1. Mn2FeSn3 [Cmmm]: DFT (PBE) calculated energy band gap 0.00 eV
2. RbMg4BiAs2 (rubidium magnesium bismuth arsenide) [P4/mmm]: HSE06 hybrid DFT calculated energy band gap 1.24 eV
3. NaSiB [P4/nmm]: DFT (PBE) calculated energy band gap 0.00 eV
4. Ca3AuRuO6 (calcium gold ruthenium oxide) [R-3c]: r2SCAN meta-GGA calculated energy band gap 0.96 eV